Crystal & System & Method & Remark & Zr 3d5/2 relative binding energy (substrate line set to zero) [eV] \\
\hline
clean ($\bar{1}$11) face of ZrO$_{2}$ in the monoclinic phase & surface Zr atom (bonded to 6 O, and to O of the adsorbate; 1.4 Å below the adsorbate-free surface's top heavy atom; one of 3 alike) beside intact adsorbed W(CO)6, at a coverage of 0.75/nm² & HSE06 ΔSCF on r2SCAN+rVV10 geometries & its lab check passed, but had no case like this; less sure, as electrons probably drifted into a level that the hole pulls down; less sure for a transition metal in a compound & 0.04 \\